Calculated properties

Task: estimate the DFT-PBEsol result for Cu2InGaO4 in No. 164 ((10-10) biaxial strain, ε = +2.4%) (remark: doubtful: it includes the strain energy of another functional's geometry).
Answer: energy relative to the unstrained structure 21.88 meV/atom

Task: estimate the WC result for a 2D sheet of ordered Hf0.8Zr0.2S2 (+3% in-plane uniaxial strain perpendicular to the shortest lattice vector).
Answer: conduction band minimum below the vacuum level 5.20 eV